Calculated properties

Calculations on gaseous MoOCl⁻ (triplet, anion of: chlorooxomolybdenum) with ωB97X-D3(BJ) (remark: a ground state's spin is unsure) yield a zero-point energy correction of 0.090 eV. With optB88-vdW//rev-vdW-DF2, we obtain for NH* on Ir(211) (remark: the same calculation in rev-vdW-DF2 missed its lab check) an energy of formation from NH3(g) and H2(g) of -0.43 eV. Calculations on the aqueous equilibrium [Co(NH3)4(H2O)2]³⁺ ⇌ [Co(NH3)4(OH)(H2O)]²⁺ + H⁺ with ωB97M-V/C-PCM//B3LYP-D4 with no outer waters and a literature proton hydration energy (remark: the same calculation in ωB97M-V/SMD missed its lab check) yield an acidity constant pK_a at 25 °C of -4.1. Calculations on an In atom (bonded to 5 O; 3.66 Å from the defect) at interstitial H (charge -1; as a hydroxyl; nearest metals Zn at 2.4 Å, In at 2.7 Å, In at 2.8 Å, Zn at 2.9 Å and In at 2.9 Å) in low-density amorphous InGaZnO4 (4.75 g/cm³) with HSE06 on r²SCAN geometries (remark: such values missed their lab check, which had only other elements; a learned potential made the glass; metals trap two of the electrons, and in HSE06 such forms are almost never as stable as charge +1; includes a lasting rearrangement of the glass) yield a ¹¹⁵In NQCC (C_Q) of 229 MHz. With PBEsol + Landauer transport, we obtain for Ti at the Σ9 (114)[1-10] symmetric tilt grain boundary in bcc Mo (substituting for Mo, 2.37 solute atoms per nm²) (remark: the same calculation in r2SCAN missed its lab check on pure metals' clean boundaries; may not be converged) a solute contribution to the specific grain boundary resistance of -0.020 fΩ m², an ASR (area-specific resistance) of 0.819 fΩ m², an electron reflection coefficient R (mean) of 50.9 % and a ballistic Landauer conductance per unit area of 0.6217 ×10¹⁵ S/m². With r²SCAN+rVV10, we obtain for t-phase HfO2 (P42/nmc) doped with 6.25% Sc (cation-site basis) and 3.12% F (anion-site basis) (fully relaxed Hf30Sc2O62F2 supercell, one special quasi-random structure) an effective coordination number of fluorine of 2.3 and a mean F bond length of 2.142 Å. Calculations on a single Cu adatom at an A step (with a square microfacet), with In in every second site of its edge, of Cu(111) with transition-state theory on r²SCAN+rVV10 (remark: this method missed its lab check on barriers; the adatom is metastable, as it's lower once it enters or rearranges the surface; the added element's arrangement is assumed; only a scale, as the barrier is under 3 kT) yield a terrace hopping rate per path at 25 °C of 1.8e+11 s⁻¹, a terrace hopping rate per path at 100 °C of 3e+11 s⁻¹, a terrace hopping rate per path at 250 °C of 5.1e+11 s⁻¹ and a terrace hopping rate per path at 400 °C of 6.9e+11 s⁻¹. Calculations on the elementary step CH2C(O)CHC(C)O* + * → CH2C(CH)O* + CCO* on Ru(0001) with harmonic transition-state theory on RPBE//rev-vdW-DF2 yield a log10 of the forward rate constant in s⁻¹ at 200 °C of 7.9, a log10 of the forward rate constant in s⁻¹ at 300 °C of 9.1, a log10 of the forward rate constant in s⁻¹ at 400 °C of 9.9 and a base-10 logarithm of the per-site reverse rate constant in s⁻¹ at 300 °C and unit coverages of 4.4. Calculations on the gas-phase abstraction Ru(EtCp)(dmpd) + H → Ru(cyclo[C(CH2CH2)CHCHCHCH])(dmpd) + H2 (dmpd: 2,4-dimethylpentadienyl) with PBE0-D3(BJ)//ωB97X-D3(BJ) (remark: the same calculation in ωB97M-V missed its lab check on transition metals' reaction enthalpies) yield an enthalpy of reaction at 298 K of 46.3 kJ mol⁻¹. Calculations on a t-ZrO2 (001) slab in vacuum (P42/nmc, 2 cation layers) (hkl relative to a 3.6 Å × 3.6 Å × 5.2 Å cell, unpassivated) with r²SCAN on r²SCAN+rVV10 geometries (remark: not checked against measurements) yield an E_surf (mean of both faces) of 1.29 J/m², a total energy relative to the bulk m-phase (P21/c) of 1120.1 meV per cation, a parent bulk phase energy with the monoclinic (P21/c) bulk set to zero of 79.8 meV per cation and an unsigned vacuum potential jump ΔV_vac between opposite faces of 0.00 eV. Calculations on the reaction [C4H9O3P]H* + Ru(EtCp)2 → [C4H9O3P]Ru(EtCp)* + EtCpH (Ru(EtCp)2 = bis(ethylcyclopentadienyl)ruthenium) at a full inhibitor layer of butylphosphonic acid (bound by BuPO3H2 + OH* → PC4H10O3* + H2O; 5.4 per nm²) on amorphous Al2O3 surface bearing 7.2 OH groups per nm² (1.11 nm² supercell) with r²SCAN+rVV10 (remark: not checked against measurements; one patch of a glass that a learned potential made; the reference layer relaxed to a lower form; the slab has a lower form) yield a final-state energy with products adsorbed, relative to reactants at infinite separation of 2.32 eV. Calculations on Hf(Pb) in TiZrPb2O6 (R3m, #160) (Wyckoff 3a site, 9-fold coordinated by O, mean neighbour distance 2.77 Å) with HSE (remark: a lower state may be missing) yield a full width at half maximum of the emission band at 300 K for hole capture at charge +1 of 0.67 eV.